Simulation summary

Calculations on GaV3O9 in C2/c with DFT-r2SCAN yield a computed energy band gap of 2.81 eV.